DFT results

Calculations on a free-standing (001) film of 6 cation layers cut from polar orthorhombic (Pca21) ZrO2 (polar axis c, 1×2 cell, with 2 × (OH⁻ added on the positive face and H⁺ added on the negative face), doped with 1 Be for Zr and 1 O vacancy per 53 Å² cell, dopants in the outermost cation layer at the polarization's negative face) with r2SCAN+rVV10 (remark: not checked against measurements) yield an average bond-vector distortion on doping, cation layer 1 counted from the P⁺ face of 0.00 angstrom, an average bond-vector distortion on doping, cation layer 2 counted from the P⁺ face of 0.01 angstrom, an average bond-vector distortion on doping, cation layer 3 counted from the P⁺ face of 0.02 angstrom, an average bond-vector distortion on doping, cation layer 4 counted from the P⁺ face of 0.07 angstrom, an average bond-vector distortion on doping, cation layer 5 counted from the P⁺ face of 0.31 angstrom and an average bond-vector distortion on doping, cation layer 6 counted from the P⁺ face of 0.73 angstrom.
Calculations on adsorbed CH3 on Al3Sc(111) (mixed Al/Sc termination, Br precoverage 8.6 nm⁻²) (1.16 nm² of surface per periodic cell) with rev-vdW-DF2 yield a total net Bader charge summed over the adsorbate atoms of -0.71 e, an adsorbate-induced work function change of -0.09 eV and a highest harmonic wavenumber of the adsorbate of 3059 cm⁻¹.